{"compound": "InAlB2P4", "space_group": "P3m1, trigonal", "method": "PET-MAD-S 1.6 (machine-learned potential)", "K0 [GPa]": 97}
{"compound": "MoAu2", "space_group": "Immm, orthorhombic", "system": "on the lattice of MoPd2", "method": "r2SCAN", "computed band-gap energy [eV]": 0.0}